Computed values

Task: estimate the r²SCAN molecular dynamics result for one impact of a neutral 25 eV Ar atom on Si(100)-(2×1), with one Br on each dimer atom (incident along the normal, aimed at a point 0.1 Å from the middle of the widest gap between the top atoms, on a line that passes 1.90 Å from Si 1.2 Å below the top and 0.15 Å from Si 2.5 Å below the top, slab at 0 K, depths below the host's highest atom, negative above it) (remark: one trajectory, not a mean).
Answer: kinetic energy of the slab (at 568 fs) 2.52 eV